DFT results

compound	space group	system	functional	lowest optical phonon at the zone centre (negative if imaginary) [cm⁻¹]
HgInI	F-43m	-	vdW-DF2	37.40
CoPd3	P4/mmm	+2% biaxial strain in the (001) plane	HSE06	109.2
LiPbSb	F-43m	-	LDA	108.5
Ca3Al2Te6	R3	-1% biaxial strain in the (0001) plane	PBEsol	36.44